crystal & space group & functional & remark & result \\
\hline
Sr2AlNbO6 & C2/m & HSE06+BSE & - & binding energy of the lowest direct exciton 0.760 eV; refractive index at 589 nm with excitons 2.199 \\
V2IrCo & R-3m & MACE-MPA-0 (machine-learned potential) & not the ground state & energy of formation -0.20 eV per atom \\